[HSE] lepidocrocite-type VO(OH) (Cmc21, #36): theoretical band gap Eg = 3.07 eV
[r2SCAN+rVV10] Li3Hf5Co3Ni2Ge5 (C2, #5): rigidity modulus = 93 GPa, E = 232 GPa
[linear response in PBEsol] niobium technetium nitride NbTcN (P4/nmm, #129): electron-phonon mass enhancement parameter λ = 0.58
[r²SCAN] SrWSiN4 (P1): ρ = 5.54 g cm⁻³, formation energy with respect to competing phases = -19 meV/atom, atomisation energy per atom = 5.89 eV atom⁻¹
[anisotropic Eliashberg theory in r2SCAN] magnesium silver boride Mg2AgB3 (Cmcm, #63): anisotropic Eliashberg Tc (r2SCAN) = 1.2 K
[r2SCAN+rVV10] Ta4C3P (P63/mmc): heat of formation = -0.78 eV atom⁻¹
[Boltzmann equation in r2SCAN] BeAlAsTe (P3m1, #156), temperature: 300: directionally averaged lattice contribution to the thermal conductivity at 300 K (DFT, r2SCAN) = 49.8 W/mK, minimum over directions of the lattice thermal conductivity κl at 300 K from r2SCAN Boltzmann transport = 37.68 W/mK, κL anisotropy (max/min) at 300 K from the r²SCAN phonon BTE = 1.48, r2SCAN Boltzmann-equation mean phonon linewidth relative to frequency at 300 K = 0.33 %, relative coherence contribution to the lattice thermal conductivity at 300 K (BTE, r2SCAN) = 0.03 %
[r²SCAN] ruthenium aluminum boride RuAlB (Cmcm, #63), (150) surface plane: surface energy = 1.05 J/m^2
[HSE] silver zinc gallium sulfide AgZnGaS3 (Cm, #8): theoretical minimum direct band gap = 1.98 eV
[r²SCAN] AuCu3-type YIn3(111) surface: work function = 4.00 eV
[HSE] copper magnesium oxide CuMg5O6 (C2, #5), temperature: 300: fractional four-phonon scattering rate Γ4/Γ_tot of heat-carrying phonons at 300 K from the HSE06 Boltzmann transport equation (BTE) = 8.1 %, Λ at κ_cum/κL = 0.5 (HSE06 phonon BTE, 300 K) = 12.7 nm, relative increase in HSE06 κph at T = 300 K with all elements monoisotopic = 8.4 %
[Boltzmann equation in PET-MAD, on a structure that the potential relaxed and DFT didn't] Li2Ba2Sr9As2Te9 (I4/mmm, #139), temperature: 300: directionally averaged lattice contribution to the thermal conductivity at 300 K (MLFF + BTE) = 3.89 W/mK, direction-averaged LTC in the isotopically pure limit at 300 K (MLP-based phonon BTE) = 3.96 W/mK, avg. phonon linewidth/frequency (300 K, BTE, ML potential) = 1.59 %, ratio of coherences' conductivity κC to total lattice thermal conductivity at 300 K (Boltzmann equation, machine-learned force field) = 6.36 %, relative weight of the four-phonon channel in the scattering of phonons that carry heat, from MLIP-based Boltzmann transport at 300 K = 11.8 %, phonon mean-free-path at a normalised accumulated thermal conductivity of 0.5 at 300 K (Peierls–Boltzmann equation, ML interatomic potential) = 16.8 nm
[TASK] lithium beryllium phosphide LiBeP (P63mc, #186): theoretical offset of the lowest direct gap above the band gap from the TASK meta-GGA = 0.56 eV
[r2SCAN, with independent particles] In4AsSe3 (Pm-3m, #221): film k at 365 nm = 3.04, refractive index n of the film at 365 nm = 2.84
[G₀W₀@r2SCAN] Cu4CdSn intermetallic (P-6m2, #187): G0W0 quasiparticle lifetime of electrons 2 eV above the Fermi level = 20.0 fs, hot-electron inelastic mean free path at 2 eV calculated with G0W0 = 21.9 nm, hot-electron inelastic mean free path at 5 eV calculated with G0W0 = 4.0 nm, quasihole lifetime at 2 eV from one-shot GW = 24.7 fs, hole IMFP at 2 eV (G0W0) = 12.3 nm
[r²SCAN] MgBe4TeSe4 (I-4, #82): r2SCAN high-frequency relative permittivity = 5.60
[r²SCAN] LiAlSi2N4 (Pc): bulk modulus = 191 GPa
[r2SCAN+rVV10] cadmium zinc sulfide Cd4ZnS5 (I-4, #82): bulk modulus = 66 GPa
[phonons at Γ and the response to a field (r2SCAN+rVV10)] Sb2OSe2 (C2/m, #12): relative permittivity εr (static, AMSET input) = 64.9, polar phonon effective energy ħω_eff = 29 meV
[Boltzmann equation in PET-MAD, on a structure that the potential relaxed and DFT didn't] Be2SiO4 (R-3, #148), temperature: 300, grain: 20: directionally averaged lattice contribution to the thermal conductivity at 300 K (MLFF + BTE) = 60.03 W/mK, κL along the highest-κL direction (BTE, MLIP, 300 K) = 81.02 W/mK, smallest eigenvalue of κ_lat (ML potential, phonon BTE, T = 300 K) = 49.53 W/mK, κL,max/κL,min at 300 K (MLIP, BTE) = 1.64, direction-averaged LTC in the isotopically pure limit at 300 K (MLP-based phonon BTE) = 60.55 W/mK, avg. phonon linewidth/frequency (300 K, BTE, ML potential) = 0.29 %
[r2SCAN+D4] lithium telluride Li2Te (P63/mmc, #194): magnetic moment = 0.00 μB per atom
[r2SCAN+rVV10] Bi2SF4(10-17) surface (R3m, #160) (remark: perhaps lowered by a distortion): surface energy = 0.61 J/m^2
[r²SCAN] Cu4Zn5Al intermetallic (P4/m, #83): V/N = 12.8 Å^3/atom
[r2SCAN+rVV10] tin arsenide Sn11As4 (F-43m, #216): ρ = 5.44 g cm⁻³, formation energy with respect to competing phases = 76 meV/atom, atomisation energy per atom = 3.34 eV atom⁻¹